Calculated properties

DFT-LDA predicts that tetragonal PbIrSr [P4/nmm, no. 129] (at 4 GPa) has a calculated band gap of 0.0 eV.